BP (F-43m) with Te on 1.56% of the P sites (6.7×10²⁰ cm⁻³), periodic array of neutral dopants, at the undoped r2SCAN lattice, no spin-orbit coupling; HSE06 on r²SCAN geometries (remark: not checked against measurements); M<sub>rms</sub>·V<sub>cell</sub> for dopant scattering of electrons (q = 0.69 Å⁻¹, states 0.04 eV from E<sub>c</sub>): 27 eV Å³
I-doped wurtzite CdS (P6₃mc) with I on 2.78% of the S sites (5.5×10²⁰ cm⁻³), without spin-orbit coupling, r2SCAN+rVV10 cell size and shape kept as before doping, periodically spaced neutral dopants; HSE06 on r²SCAN geometries (remark: not checked against measurements); M<sub>rms</sub>·V<sub>cell</sub> for dopant scattering of electrons (q = 0.47 Å⁻¹, states 0.85 eV from E<sub>c</sub>): 39 eV Å³
Zn<sub>2</sub>SnO<sub>4</sub> (P<sub>4122</sub>) with W at 6.25% of the Sn positions and a dopant density of 7.7×10^20 cm^-3, periodic neutral impurities, r2SCAN lattice of the undoped host, spin-orbit coupling neglected; TASK on r²SCAN geometries (remark: not checked against measurements; dopant states pin the Fermi level, so the carrier count is an estimate); M<sub>rms</sub>·V<sub>cell</sub> for dopant scattering of electrons (q = 0.63 Å⁻¹, states 1.11 eV from E<sub>c</sub>): 73 eV Å³